{"formula": "orthorhombic titanium disilicide", "sg": "#70", "case": "one excess In atom, in a Si site, the original Si pushed off it", "xc": "r2SCAN meta-GGA", "partial charge on indium from Bader analysis [e]": -0.04, "In magnetic moment [μB]": 0, "V_rel [Å3]": 28.2, "shortest In-Si interatomic distance [Å]": 2.63, "shortest In-Ti interatomic distance [Å]": 2.70}